Simulation summary

According to r2SCAN molecular dynamics, one impact of a neutral 25 eV N atom on clean Si(100) (p(2×2), buckled dimers) (incident at 90° to the surface plane, undeflected path 1.79 and 0.84 Å from Si atoms at the top and 1.4 Å below it, respectively, target temperature 0 K, depth increasing inward from the highest host atom) (remark: one trajectory, not a mean) has a depth of the incident particle at 20.1 fs of 0.71 Å, a depth of the incident particle at 20.7 fs of 0.79 Å, a depth of the incident particle at 37.9 fs of 2.26 Å, a depth of the incident particle at 80 fs of 3.34 Å, a depth of the incident particle at 183.1 fs of 2.64 Å and a depth of the incident particle at 318.1 fs of 2.65 Å.